DFT results

crystal & space group & case & functional & remark & result \\
\hline
alpha-Al2O3 & R-3c & Cl on O's site next to Ga on Al's site, charge +1, atom: Cl with 3 Al at 2.13 to 2.25 Å, 1 Ga at 2.30 Å and 7 O at 2.68 to 2.75 Å, part of the defect & PBEsol ΔSCF on r²SCAN geometries & such values missed their lab check, which had only other elements & Cl 2p core-level binding energy shift relative to substitutional Cl on the O site in charge state +1 -0.11 eV \\
cubic GaP & - & Cl-on-P substitution, charge 0, atom: Cl with 4 Ga at 2.37 to 2.90 Å, part of the defect & HSE06 ΔSCF on r²SCAN geometries & such values missed their lab check, which had only other elements; one k-point can split like atoms by about 0.3 eV & Cl 2p core-level binding energy shift relative to substitutional Cl on the P site in charge state +2 -1.27 eV \\